Simulation summary

GGA-PBEsol gives TaCu(1 1 0) (space group P4/nmm) (7.9 Å thin film) a DOS near EF (about ±0.2 eV) of 0.840 states/eV per atom.
MGGAC gives MnPdNiGa(1 0 0) (space group I-4m2) (7.6 Å thin film) a DOS near EF (about ±0.2 eV) of 0.483 states/eV per atom, a near-EF spin polarization of -15.80 % and a maximum local spin moment of 4.348 μ_B.
HSEsol gives a (10-10) film of Mn3Sn (~9 Å thick, outermost Sn replaced by Pb) a DOS near EF (about ±0.2 eV) of 0.500 states/eV per atom, a near-EF spin polarization of -20.39 % and a maximum local spin moment of 3.826 μ_B.
r²SCAN predicts that the (001) surface of MgPd2As (space group Cmcm) (10.8 Å film) has a DOS near EF (about ±0.2 eV) of 0.474 states/eV per atom.